rev-vdW-DF2 predicts that HI/θ-CuAl$_2$(001) (Al termination, I precoverage 6.8 nm⁻²) (A = 1.46 nm²) has a length of the I–H bond in the adsorbed state of 1.64 angstrom.